## the reaction Al(CH2CHCH2)(CH3)* → Al(CH2CHCH2)* + CH3* on Al-terminated NiAl(100)
RPBE//rev-vdW-DF2 results
barrier height from the adsorbed reactant to the transition state: 0.51 eV

## hexagonal BN, pair made of antisite N on the B sublattice and a Mg-for-B substitution, at the measured lattice, charge +2, spin 1/2, about C1 symmetry, nucleus: N with 3 B at 1.44 to 1.46 Å, 2.41 Å from the atom with the most spin
HSE06 results
integrated p spin density inside the atomic PAW sphere: 0.036 electrons